Calculated properties

crystal	symmetry	method	result
TiMnCu₄In₂	P4/mmm	DFT (r2SCAN)	mean atoms-in-molecules (AIM) basin volume for Ti 10.9 Å3; mean atoms-in-molecules (AIM) basin volume for Mn 12.6 Å3; mean atoms-in-molecules (AIM) basin volume for Cu 14.9 Å3; mean atoms-in-molecules (AIM) basin volume for In 17.8 Å3
Ni6AlGe	P4/mmm	DFT (r2SCAN)	principal component of the electric field gradient at the aluminum site -0.17 ×10²¹ V/m²; asymmetry parameter η of the Al EFG tensor 0.00; magnitude of e²qQ/h at the Al site 0.605 MHz; highest-frequency Al NQR line 0.182 MHz; principal component of the electric field gradient at the germanium site -0.23 ×10²¹ V/m²; asymmetry parameter η of the Ge EFG tensor 0.00
HfPd7	I4/mmm	DFT (r2SCAN)	occupation n_5d per Hf atom 2.7; normalized first moment of the occupied Hf 5d projected density of states about EF -3.23 eV; occupation n_4d per Pd atom 9.3; normalized first moment of the occupied Pd 4d projected density of states about EF -2.65 eV
Na₂NiVF₇	Imma	r2SCAN+U	mean atoms-in-molecules (AIM) basin volume for Na 9.0 Å3; mean atoms-in-molecules (AIM) basin volume for Ni 8.6 Å3; mean atoms-in-molecules (AIM) basin volume for V 7.8 Å3; mean atoms-in-molecules (AIM) basin volume for F 14.8 Å3